Calculated properties

Compound	Case	Method	Remark	Result
Si0.5Ge0.5(100)(2×1) surface with one chlorine atom bonded to each end of every dimer	surface Cl atom (bonded to Hf of the adsorbate; level with the adsorbate-free surface's top heavy atom) beside reacted Hf(NMe2)4 (turned into C8H24ClHfN4 (with Cl from the slab, on Si)), adsorbate coverage of 0.82 per nm²	r²SCAN ΔSCF on r²SCAN+rVV10 geometries	its lab check passed, but had no case like this; one random arrangement of the alloy; other products may be lower	core-level Cl 2p3/2 binding energy (from the vacuum level of the adsorbate-free surface, calibrated to one measured line) 203.45 eV
adsorbate-free Co(0001)	Cl atom (in Cl3Si; bonded to Si, and to Co of the surface; one of 2 alike) of the adsorbed product of the step SiCl4 → SiCl3* + Cl*, adsorbate coverage of 1.19 per nm²	r²SCAN ΔSCF on r²SCAN+rVV10 geometries	its lab check passed, but had no case like this; the product may have lower forms	core-level Cl 2p3/2 binding energy (from the Fermi level, calibrated to one measured line) 198.93 eV
clean m-HfO2(-111)	Cl atom (bonded to Hf of the surface) of the adsorbed product of the step SiCl3* → SiCl2* + Cl* (earlier: Si2Cl6 dissociates at its bond to SiCl3; SiCl3 = trichlorosilyl), adsorbate coverage of 0.76 per nm²	r²SCAN ΔSCF on r²SCAN+rVV10 geometries	its lab check passed, but had no case like this; the product may have lower forms	core-level Cl 2p3/2 binding energy (from the vacuum level of the adsorbate-free surface, calibrated to one measured line) 203.08 eV
(2×2) phase of fcc-site O on Ir(111) at 1/4 ML coverage	Cl atom (in Cl3MoO; bonded to Mo; one of 2 alike) of reacted MoOCl4 (split into Cl3MoO (on Ir and O) and Cl (on Ir)), adsorbate coverage of 0.98 per nm²	r²SCAN ΔSCF on r²SCAN+rVV10 geometries	its lab check passed, but had no case like this; other products may be lower	core-level Cl 2p3/2 binding energy (from the Fermi level, calibrated to one measured line) 197.80 eV
Mo(110)-(2×1) with 0.5 ML of O in threefold hollow sites	Cl atom (bonded to W; Cl-W 2.27 Å; one of 2 alike) of intact adsorbed WCl5, adsorbate coverage of 0.89 per nm²	RPBE ΔSCF on r²SCAN+rVV10 geometries	its lab check passed, but had no case like this; partly dissociated, with a bond stretched by over 18%; at best metastable, as a reacted form is lower; may include a change of magnetic state	core-level Cl 2p3/2 binding energy (from the Fermi level, calibrated to one measured line) 198.11 eV
OH-terminated m-ZrO2(-111) (4.5 bridging OH nm⁻²)	Cl atom (bonded to Si, and to Zr of the surface; accepting an H bond from O) of intact adsorbed Si(nPr)Cl3, adsorbate coverage of 0.75 per nm²	PBEsol ΔSCF on r²SCAN+rVV10 geometries	its lab check passed, but had no case like this; partly dissociated, with a bond stretched by over 18%; at best metastable, as a reacted form is lower; a bond of the surface opens	core-level Cl 2p3/2 binding energy (from the vacuum level of the adsorbate-free surface, calibrated to one measured line) 203.65 eV
hydroxylated w-ZnO(0001) with a bridging OH coverage of 5.6 nm⁻²	Cl atom (in ClF2; bonded to 2 F, and to O of the surface) of reacted ClF3 (split into ClF2 (on O and Zn) and F (on Zn)), adsorbate coverage of 0.92 per nm²	r²SCAN ΔSCF on r²SCAN+rVV10 geometries	its lab check passed, but had no case like this; the slab has an unscreened polarization field; the slab's own field lowers the top's lines by roughly 0.2 eV against the substrate's; other products may be lower; less sure, as electrons probably drifted into a level that the hole pulls down	core-level Cl 2p3/2 binding energy (from the vacuum level of the adsorbate-free surface, calibrated to one measured line) 206.56 eV
bare TiSi2 (001) substrate (C54 phase)	Cl atom (bonded to Ti of the surface) of reacted SiMeCl3 (split into CH3Cl2Si (on Si and Ti) and Cl (on Ti)), adsorbate coverage of 0.64 per nm²	RPBE ΔSCF on r²SCAN+rVV10 geometries	its lab check passed, but had no case like this; the thin slab distorts; the surface is metastable, as it has a lower form; other products may be lower	core-level Cl 2p3/2 binding energy (from the Fermi level, calibrated to one measured line) 198.18 eV